First-principles data

Ba4Sr5Ir in I4/mmm
functional: r²SCAN
per-atom electron population of the occupied Ba(5p) states: 6.0
barycentre of the filled part of the Ba 5p band referenced to the Fermi energy: -14.79 eV
per-atom electron population of the occupied Ir(5d) states: 9.0
barycentre of the filled part of the Ir 5d band referenced to the Fermi energy: -1.70 eV

Sc4AgInGa2 in R-3m
functional: r²SCAN
per-atom electron population of the occupied In(5p) states: 2.4
barycentre of the filled part of the In 5p band referenced to the Fermi energy: -2.72 eV
per-atom electron population of the occupied Ga(4s) states: 1.3
barycentre of the filled part of the Ga 4s band referenced to the Fermi energy: -6.57 eV
per-atom electron population of the occupied Ga(4p) states: 2.7
barycentre of the filled part of the Ga 4p band referenced to the Fermi energy: -2.41 eV

Cu5Au4Ga in P-1
functional: r²SCAN
per-atom electron population of the occupied Ga(4p) states: 2.7
barycentre of the filled part of the Ga 4p band referenced to the Fermi energy: -4.37 eV

GdIrGe2 in Immm
functional: r²SCAN
per-atom electron population of the occupied Gd(5d) states: 2.2
barycentre of the filled part of the Gd 5d band referenced to the Fermi energy: -2.90 eV
per-atom electron population of the occupied Gd(4f) states: 7.1
barycentre of the filled part of the Gd 4f band referenced to the Fermi energy: -5.25 eV
per-atom electron population of the occupied Ir(5d) states: 8.1
barycentre of the filled part of the Ir 5d band referenced to the Fermi energy: -3.08 eV

FeNi4Al5 in P4/mmm
functional: r²SCAN
per-atom electron population of the occupied Fe(3d) states: 6.9
barycentre of the filled part of the Fe 3d band referenced to the Fermi energy: -2.48 eV
per-atom electron population of the occupied Ni(3d) states: 9.0
barycentre of the filled part of the Ni 3d band referenced to the Fermi energy: -2.43 eV
per-atom electron population of the occupied Al(3p) states: 2.4
barycentre of the filled part of the Al 3p band referenced to the Fermi energy: -4.50 eV

La2Mg3In4 in Cmce
functional: r²SCAN
per-atom electron population of the occupied In(5p) states: 2.6
barycentre of the filled part of the In 5p band referenced to the Fermi energy: -2.01 eV

Y2PdZn3Ga4 in P-4m2
functional: r²SCAN
per-atom electron population of the occupied Ga(4s) states: 1.3
barycentre of the filled part of the Ga 4s band referenced to the Fermi energy: -6.80 eV
per-atom electron population of the occupied Ga(4p) states: 2.7
barycentre of the filled part of the Ga 4p band referenced to the Fermi energy: -3.08 eV

Mg2CrO4 in C2/c
functional: r2SCAN+U
per-atom electron population of the occupied Cr(3d) states: 3.9
occupied Cr 3d band centre relative to the VBM: -3.16 eV
per-atom electron population of the occupied O(2p) states: 5.2
occupied O 2p band centre relative to the VBM: -2.87 eV

elpasolite Cs2NaBiF6 in Fm-3m
functional: r²SCAN
per-atom electron population of the occupied Cs(5p) states: 5.9
occupied Cs 5p band centre relative to the VBM: -6.08 eV
per-atom electron population of the occupied Bi(6s) states: 1.8
occupied Bi 6s band centre relative to the VBM: -7.18 eV
per-atom electron population of the occupied Bi(6p) states: 1.0
occupied Bi 6p band centre relative to the VBM: -3.88 eV

LaPd8Au4 in I4/mmm
functional: r²SCAN
per-atom electron population of the occupied Au(5d) states: 9.7
barycentre of the filled part of the Au 5d band referenced to the Fermi energy: -4.32 eV

SrCrN3 in Cmcm
functional: r²SCAN
per-atom electron population of the occupied Cr(3d) states: 4.5
barycentre of the filled part of the Cr 3d band referenced to the Fermi energy: -3.48 eV
per-atom electron population of the occupied N(2p) states: 3.8
barycentre of the filled part of the N 2p band referenced to the Fermi energy: -5.14 eV

Tl2NiMn2O6 in R-3
functional: r2SCAN+U+rVV10
per-atom electron population of the occupied Tl(6s) states: 1.6
occupied Tl 6s band centre relative to the VBM: -4.51 eV
per-atom electron population of the occupied Tl(6p) states: 0.8
occupied Tl 6p band centre relative to the VBM: -3.91 eV
per-atom electron population of the occupied Ni(3d) states: 8.2
occupied Ni 3d band centre relative to the VBM: -3.30 eV

Sc4SeS3 in P6_3/mmc
functional: r²SCAN
per-atom electron population of the occupied Sc(3d) states: 2.0
barycentre of the filled part of the Sc 3d band referenced to the Fermi energy: -3.45 eV
per-atom electron population of the occupied Se(4p) states: 4.8
barycentre of the filled part of the Se 4p band referenced to the Fermi energy: -4.74 eV
per-atom electron population of the occupied S(3p) states: 4.8
barycentre of the filled part of the S 3p band referenced to the Fermi energy: -5.70 eV

SrMgIn6 in P4/mmm
functional: r²SCAN
per-atom electron population of the occupied In(5s) states: 1.2
barycentre of the filled part of the In 5s band referenced to the Fermi energy: -5.34 eV
per-atom electron population of the occupied In(5p) states: 2.2
barycentre of the filled part of the In 5p band referenced to the Fermi energy: -2.76 eV

Sr2Pt2Ag in Immm
functional: r²SCAN
per-atom electron population of the occupied Pt(5d) states: 9.4
barycentre of the filled part of the Pt 5d band referenced to the Fermi energy: -2.79 eV
per-atom electron population of the occupied Ag(4d) states: 9.9
barycentre of the filled part of the Ag 4d band referenced to the Fermi energy: -4.92 eV

lead molybdenum sulfide in R-3
functional: r²SCAN
per-atom electron population of the occupied Pb(6s) states: 1.9
barycentre of the filled part of the Pb 6s band referenced to the Fermi energy: -7.84 eV
per-atom electron population of the occupied Pb(6p) states: 1.4
per-atom electron population of the occupied Mo(4d) states: 5.1
barycentre of the filled part of the Mo 4d band referenced to the Fermi energy: -2.63 eV
per-atom electron population of the occupied S(3p) states: 4.5

Ti4ZnAl3 in P4/mmm
functional: r²SCAN
per-atom electron population of the occupied Ti(3d) states: 3.0
barycentre of the filled part of the Ti 3d band referenced to the Fermi energy: -1.52 eV
per-atom electron population of the occupied Zn(3d) states: 9.9
barycentre of the filled part of the Zn 3d band referenced to the Fermi energy: -7.31 eV
per-atom electron population of the occupied Al(3p) states: 2.5
barycentre of the filled part of the Al 3p band referenced to the Fermi energy: -3.07 eV

Fr3RbTe2O8 in P-3m1
functional: r²SCAN
per-atom electron population of the occupied Rb(4p) states: 6.0
occupied Rb 4p band centre relative to the VBM: -8.19 eV
per-atom electron population of the occupied Te(5s) states: 0.7
occupied Te 5s band centre relative to the VBM: -7.45 eV
per-atom electron population of the occupied Te(5p) states: 1.4
occupied Te 5p band centre relative to the VBM: -3.35 eV

Bi6HfO8(PO4)2 in C2
functional: r²SCAN
per-atom electron population of the occupied Bi(6s) states: 1.8
occupied Bi 6s band centre relative to the VBM: -7.92 eV
per-atom electron population of the occupied Bi(6p) states: 1.3
occupied Bi 6p band centre relative to the VBM: -3.30 eV
per-atom electron population of the occupied Hf(5d) states: 1.8
occupied Hf 5d band centre relative to the VBM: -3.93 eV

Cs2TeS4 in C2/m
functional: r2SCAN+rVV10
per-atom electron population of the occupied Cs(5p) states: 6.0
occupied Cs 5p band centre relative to the VBM: -8.30 eV
per-atom electron population of the occupied Te(5s) states: 1.9
occupied Te 5s band centre relative to the VBM: -10.62 eV
per-atom electron population of the occupied Te(5p) states: 3.7
occupied Te 5p band centre relative to the VBM: -2.77 eV

Ba2Ca6Rh in Fm-3m
functional: r²SCAN
per-atom electron population of the occupied Ba(5p) states: 6.0
barycentre of the filled part of the Ba 5p band referenced to the Fermi energy: -14.49 eV
per-atom electron population of the occupied Rh(4d) states: 9.2
barycentre of the filled part of the Rh 4d band referenced to the Fermi energy: -2.06 eV

Bi3GaTe6 in Cmc2_1
functional: r2SCAN+rVV10
per-atom electron population of the occupied Te(5s) states: 1.8
occupied Te 5s band centre relative to the VBM: -10.69 eV
per-atom electron population of the occupied Te(5p) states: 4.3
occupied Te 5p band centre relative to the VBM: -2.15 eV

Ag4Bi2O5 in Pnna
functional: r²SCAN
per-atom electron population of the occupied O(2p) states: 5.0
occupied O 2p band centre relative to the VBM: -3.12 eV

C10H14CdN8O2 in P-1
functional: r2SCAN+rVV10
per-atom electron population of the occupied N(2p) states: 3.6
occupied N 2p band centre relative to the VBM: -3.44 eV
per-atom electron population of the occupied H(1s) states: 0.7
occupied H 1s band centre relative to the VBM: -4.85 eV

YNi4Sn2 in I4/mcm
functional: r²SCAN
per-atom electron population of the occupied Y(4d) states: 2.1
barycentre of the filled part of the Y 4d band referenced to the Fermi energy: -2.63 eV
per-atom electron population of the occupied Ni(3d) states: 8.9
barycentre of the filled part of the Ni 3d band referenced to the Fermi energy: -1.83 eV
per-atom electron population of the occupied Sn(5s) states: 1.4
barycentre of the filled part of the Sn 5s band referenced to the Fermi energy: -8.40 eV

La3CoAl3Sn2 in P-62m
functional: r²SCAN
per-atom electron population of the occupied La(5d) states: 2.3
barycentre of the filled part of the La 5d band referenced to the Fermi energy: -2.08 eV
per-atom electron population of the occupied La(4f) states: 0.2
barycentre of the filled part of the La 4f band referenced to the Fermi energy: -1.46 eV
per-atom electron population of the occupied Co(3d) states: 7.8
barycentre of the filled part of the Co 3d band referenced to the Fermi energy: -1.79 eV

Co2Ni4Zn in C2/m
functional: r²SCAN
per-atom electron population of the occupied Co(3d) states: 7.8
barycentre of the filled part of the Co 3d band referenced to the Fermi energy: -2.85 eV
per-atom electron population of the occupied Ni(3d) states: 8.9
barycentre of the filled part of the Ni 3d band referenced to the Fermi energy: -2.15 eV
per-atom electron population of the occupied Zn(3d) states: 10
barycentre of the filled part of the Zn 3d band referenced to the Fermi energy: -7.46 eV

PtRhTe4 in P2/m
functional: r2SCAN+rVV10
per-atom electron population of the occupied Pt(5d) states: 8.9
barycentre of the filled part of the Pt 5d band referenced to the Fermi energy: -3.97 eV
per-atom electron population of the occupied Rh(4d) states: 8.3
barycentre of the filled part of the Rh 4d band referenced to the Fermi energy: -2.67 eV
per-atom electron population of the occupied Te(5s) states: 1.9
barycentre of the filled part of the Te 5s band referenced to the Fermi energy: -11.61 eV

V2WMo in Fm-3m
functional: r²SCAN
per-atom electron population of the occupied V(3d) states: 3.9
barycentre of the filled part of the V 3d band referenced to the Fermi energy: -1.58 eV
per-atom electron population of the occupied W(5d) states: 5.1
barycentre of the filled part of the W 5d band referenced to the Fermi energy: -2.11 eV
per-atom electron population of the occupied Mo(4d) states: 5.4
barycentre of the filled part of the Mo 4d band referenced to the Fermi energy: -2.15 eV

CaBe2P2 in P-3m1
functional: r²SCAN
per-atom electron population of the occupied P(3p) states: 4.1
occupied P 3p band centre relative to the VBM: -3.08 eV

La5Sn in Cmmm
functional: r²SCAN
per-atom electron population of the occupied Sn(5p) states: 2.8
barycentre of the filled part of the Sn 5p band referenced to the Fermi energy: -1.89 eV

LiLaNpO5 in C2/c
functional: r2SCAN+U
per-atom electron population of the occupied La(5d) states: 1.0
occupied La 5d band centre relative to the VBM: -2.58 eV
per-atom electron population of the occupied La(4f) states: 0.2
occupied La 4f band centre relative to the VBM: -1.70 eV
per-atom electron population of the occupied Np(6d) states: 1.6
occupied Np 6d band centre relative to the VBM: -3.35 eV